{"compound": "m-ZrO2 (011) slab in vacuum (P21/c, 8 cation layers)", "system": "with 2 × (O replaced by 2 F) on each face per 38 Å² cell", "method": "r²SCAN+rVV10", "remark": "not checked against measurements", "mean nearest-neighbor cation–anion distance in cation layer 1 from the surface (two-face average) [Å]": 2.066, "mean nearest-neighbor cation–anion distance in cation layer 2 from the surface (two-face average) [Å]": 2.129, "mean nearest-neighbor cation–anion distance in cation layer 3 from the surface (two-face average) [Å]": 2.138, "mean nearest-neighbor cation–anion distance in cation layer 4 from the surface (two-face average) [Å]": 2.139}
{"compound": "a free-standing (011) film of 4 cation layers cut from polar orthorhombic (Pca21) Hf0.5Zr0.5O2", "system": "polar axis c, Hf and Zr in alternate planes, with 1 × (OH⁻ added on the positive face and H⁺ added on the negative face) per 37 Å² cell", "method": "r²SCAN+rVV10", "remark": "not checked against measurements", "bond length averaged over cation layer 1 counting inward from the face toward which the polarization points [Å]": 2.083, "bond length averaged over cation layer 2 counting inward from the face toward which the polarization points [Å]": 2.131, "bond length averaged over cation layer 3 counting inward from the face toward which the polarization points [Å]": 2.143, "bond length averaged over cation layer 4 counting inward from the face toward which the polarization points [Å]": 2.082}
{"compound": "m-HfO2 (110) slab in vacuum (P21/c, 8 cation layers)", "system": "at -1.5% biaxial strain, bare", "method": "r²SCAN+rVV10", "remark": "not checked against measurements", "mean nearest-neighbor cation–anion distance in cation layer 1 from the surface (two-face average) [Å]": 2.053, "mean nearest-neighbor cation–anion distance in cation layer 2 from the surface (two-face average) [Å]": 2.112, "mean nearest-neighbor cation–anion distance in cation layer 3 from the surface (two-face average) [Å]": 2.109, "mean nearest-neighbor cation–anion distance in cation layer 4 from the surface (two-face average) [Å]": 2.114}